Simulation summary

1. clean m-HfO2(-111), surface O atom (bonded to 3 Hf, and to S of the adsorbate; 0.2 Å below the adsorbate-free surface's top heavy atom) beside reacted SF4 (split into F3S (on Hf and O) and F (on Hf)), coverage 0.76 per nm²: r2SCAN on r2SCAN+rVV10 geometries (remark: other products may be lower) ground-state partial charge on O from Bader analysis -1.35 e, Bader charge of O with the core hole (hole charge included) -0.80 e